[r2SCAN+rVV10 shifted to the HSE06 gap] Cs4CuAgAs2 (C2/m): refractive index at long wavelengths = 2.56, electronic permittivity = 6.58, refractive index at 589 nm = 3.20, birefringence at long wavelengths = 0.317, birefringence at 589 nm = 0.928, onset of direct absorption at 1 per μm = 1.84 eV
[r2SCAN+rVV10 shifted to the HSE06 gap] Ba2GeS4 (Ama2): refractive index at long wavelengths = 2.16, electronic permittivity = 4.68, refractive index at 589 nm = 2.25, birefringence at long wavelengths = 0.055, birefringence at 589 nm = 0.062, Abbe number = 19
[r2SCAN+U shifted to the HSE06 gap] CeCo(PO4)2 (C2/m): refractive index at long wavelengths = 2.07, electronic permittivity = 4.30, refractive index at 589 nm = 2.13, birefringence at long wavelengths = 0.045, birefringence at 589 nm = 0.614, onset of direct absorption at 1 per μm = 1.62 eV
[r2SCAN shifted to the HSE06 gap] Ca3AlP3 (P2_1/c): refractive index at long wavelengths = 2.72, electronic permittivity = 7.39, refractive index at 589 nm = 3.05, birefringence at long wavelengths = 0.058, birefringence at 589 nm = 0.108, onset of direct absorption at 1 per μm = 2.65 eV
[r2SCAN shifted to the HSE06 gap] cubic elpasolite Cs2NaGdF6: refractive index at long wavelengths = 1.50, electronic permittivity = 2.24, refractive index at 589 nm = 1.51, Abbe number = 92, onset of direct absorption at 1 per μm = 8.94 eV, computed onset above band gap = 0.11 eV
[r2SCAN+rVV10 shifted to the HSE06 gap] C24H36N2NiO8 (P1): refractive index at long wavelengths = 1.63, electronic permittivity = 2.64, refractive index at 589 nm = 1.65, birefringence at long wavelengths = 0.064, birefringence at 589 nm = 0.071, Abbe number = 44
[r2SCAN+rVV10 shifted to the HSE06 gap] CsCeNiS3 (Cmcm): refractive index at long wavelengths = 2.61, electronic permittivity = 6.79, refractive index at 589 nm = 2.93, birefringence at long wavelengths = 0.607, birefringence at 589 nm = 0.764, onset of direct absorption at 1 per μm = 1.66 eV
[r2SCAN shifted to the HSE06 gap] CaNp4O12 (C2/m): refractive index at long wavelengths = 2.16, electronic permittivity = 4.65, refractive index at 589 nm = 2.28, birefringence at long wavelengths = 0.156, birefringence at 589 nm = 0.192, onset of direct absorption at 1 per μm = 2.57 eV
[r2SCAN+rVV10 shifted to the HSE06 gap] C5H9N5S (P2_1/c): refractive index at long wavelengths = 1.84, electronic permittivity = 3.39, refractive index at 589 nm = 1.89, birefringence at long wavelengths = 0.214, birefringence at 589 nm = 0.243, Abbe number = 24
[r2SCAN+rVV10 shifted to the HSE06 gap] C17H12ClN3O5 (P-1): refractive index at long wavelengths = 1.88, electronic permittivity = 3.53, refractive index at 589 nm = 2.00, birefringence at long wavelengths = 0.573, birefringence at 589 nm = 0.782, onset of direct absorption at 1 per μm = 2.94 eV
[r2SCAN+rVV10 shifted to the HSE06 gap] Ba6AsN2Br3 (C2/m): refractive index at long wavelengths = 2.28, electronic permittivity = 5.21, refractive index at 589 nm = 2.57, birefringence at long wavelengths = 0.052, birefringence at 589 nm = 0.116, onset of direct absorption at 1 per μm = 2.16 eV
[r2SCAN+rVV10 shifted to the HSE06 gap] C6H8Cl2F3N3 (Cmcm): refractive index at long wavelengths = 1.74, electronic permittivity = 3.01, refractive index at 589 nm = 1.78, birefringence at long wavelengths = 0.249, birefringence at 589 nm = 0.289, Abbe number = 24
[r2SCAN+rVV10 shifted to the HSE06 gap] (C4H6O2N2)(C2H2O4)·2H2O (P-1): refractive index at long wavelengths = 1.59, electronic permittivity = 2.52, refractive index at 589 nm = 1.60, birefringence at long wavelengths = 0.301, birefringence at 589 nm = 0.318, Abbe number = 51
[r2SCAN shifted to the HSE06 gap] Ta2Ru3Si2 (R3m): refractive index at long wavelengths = 4.45, electronic permittivity = 19.8, refractive index at 589 nm = 5.84, birefringence at long wavelengths = 0.099, birefringence at 589 nm = 0.252, onset of direct absorption at 1 per μm = 1.69 eV
[r2SCAN shifted to the HSE06 gap] Sr2BiVO6 (Cmc2_1): refractive index at long wavelengths = 1.96, electronic permittivity = 3.86, refractive index at 589 nm = 2.02, birefringence at long wavelengths = 0.106, birefringence at 589 nm = 0.119, Abbe number = 26
[r2SCAN shifted to the HSE06 gap] Ca2VN3 (Cmc2_1): refractive index at long wavelengths = 2.39, electronic permittivity = 5.71, refractive index at 589 nm = 2.55, birefringence at long wavelengths = 0.113, birefringence at 589 nm = 0.126, Abbe number = 11
[r2SCAN shifted to the HSE06 gap] monoclinic AlNbO4: refractive index at long wavelengths = 1.97, electronic permittivity = 3.88, refractive index at 589 nm = 2.01, birefringence at long wavelengths = 0.076, birefringence at 589 nm = 0.080, Abbe number = 34
[r2SCAN+rVV10 shifted to the HSE06 gap] Rb3Ta2NCl10 (I4/mmm): refractive index at long wavelengths = 1.86, electronic permittivity = 3.46, refractive index at 589 nm = 1.93, birefringence at long wavelengths = 0.108, birefringence at 589 nm = 0.146, Abbe number = 17
[r2SCAN shifted to the HSE06 gap] Cs2NaAg3F12 (R-3): refractive index at long wavelengths = 1.64, electronic permittivity = 2.70, refractive index at 589 nm = 1.68, birefringence at long wavelengths = 0.118, birefringence at 589 nm = 0.131, Abbe number = 23
[r2SCAN shifted to the HSE06 gap + spin-orbit coupling] BiBrCl2 (Cm): refractive index at long wavelengths = 2.20, electronic permittivity = 4.83, refractive index at 589 nm = 2.36, birefringence at long wavelengths = 0.102, birefringence at 589 nm = 0.139, Abbe number = 8.5
[r2SCAN shifted to the HSE06 gap] BaF3 (P2_1/m): refractive index at long wavelengths = 1.72, electronic permittivity = 2.95, refractive index at 589 nm = 1.80, birefringence at long wavelengths = 0.535, birefringence at 589 nm = 0.690, onset of direct absorption at 1 per μm = 3.44 eV
[r2SCAN+rVV10 shifted to the HSE06 gap] Tl6SnCl8 (R-3): refractive index at long wavelengths = 2.13, electronic permittivity = 4.52, refractive index at 589 nm = 2.23, birefringence at long wavelengths = 0.011, birefringence at 589 nm = 0.017, Abbe number = 15
[r2SCAN+rVV10 shifted to the HSE06 gap] Ta3SeBr6Cl (P3m1): refractive index at long wavelengths = 2.59, electronic permittivity = 6.68, refractive index at 589 nm = 2.47, birefringence at long wavelengths = 0.317, birefringence at 589 nm = 0.397, onset of direct absorption at 1 per μm = 1.53 eV
[r2SCAN+rVV10 shifted to the HSE06 gap] C2H24Co2N22O8 (P-1): refractive index at long wavelengths = 1.82, electronic permittivity = 3.31, refractive index at 589 nm = 1.88, birefringence at long wavelengths = 0.341, birefringence at 589 nm = 0.419, Abbe number = 17
[r2SCAN shifted to the HSE06 gap] TlSO3Cl (R-3m): refractive index at long wavelengths = 1.84, electronic permittivity = 3.37, refractive index at 589 nm = 1.87, birefringence at long wavelengths = 0.112, birefringence at 589 nm = 0.130, Abbe number = 33
[r2SCAN+rVV10 shifted to the HSE06 gap] C9H12O3 (P-1): refractive index at long wavelengths = 1.61, electronic permittivity = 2.58, refractive index at 589 nm = 1.62, birefringence at long wavelengths = 0.134, birefringence at 589 nm = 0.141, Abbe number = 60
[r2SCAN+rVV10 shifted to the HSE06 gap] Tl4InI5 (I4/m): refractive index at long wavelengths = 2.45, electronic permittivity = 6.00, refractive index at 589 nm = 2.71, birefringence at long wavelengths = 0.003, birefringence at 589 nm = 0.014, onset of direct absorption at 1 per μm = 2.29 eV
[r2SCAN+rVV10 shifted to the HSE06 gap] PbPmInBr6 (P-31c): refractive index at long wavelengths = 2.05, electronic permittivity = 4.21, refractive index at 589 nm = 2.15, birefringence at long wavelengths = 0.043, birefringence at 589 nm = 0.048, Abbe number = 14
[r2SCAN+U shifted to the HSE06 gap] BaSrCoO4 (P2_1/m): refractive index at long wavelengths = 1.96, electronic permittivity = 3.83, refractive index at 589 nm = 2.04, birefringence at long wavelengths = 0.062, birefringence at 589 nm = 0.070, Abbe number = 14
[r2SCAN+U shifted to the HSE06 gap] AgCrMo2O8 (P-3m1): refractive index at long wavelengths = 2.07, electronic permittivity = 4.27, refractive index at 589 nm = 2.13, birefringence at long wavelengths = 0.001, birefringence at 589 nm = 0.014, Abbe number = 23
[r2SCAN+U shifted to the HSE06 gap] Y3VO5(OH)3 (P21/m): refractive index at long wavelengths = 1.88, electronic permittivity = 3.52, refractive index at 589 nm = 1.90, birefringence at long wavelengths = 0.033, birefringence at 589 nm = 0.035, Abbe number = 45
[r2SCAN shifted to the HSE06 gap] MnTiVSe4 (Cm): refractive index at long wavelengths = 3.77, electronic permittivity = 14.2, refractive index at 589 nm = 3.25, birefringence at long wavelengths = 0.463, birefringence at 589 nm = 0.527, onset of direct absorption at 1 per μm = 1.04 eV